Calculated properties

BiInMg2O6 in R3 | DFT (r2SCAN) | electron mass (in the ab plane) 0.37 m_e | electron mass (along c) 0.38 m_e
C14H10CdN12S2 in P21/c | r2SCAN+rVV10 | electron mass (along b) 6.9 m_e | electron mass (at 2° from c) 23 m_e
LiNpO6Pa in P-31c | DFT (r2SCAN) | electron mass (in the ab plane) 42 m_e | electron mass (along c) 15 m_e
Nb2NiO6 in P4_2/mnm | r2SCAN+U | electron mass (in the ab plane) 4.3 m_e | electron mass (along c) 1.0 m_e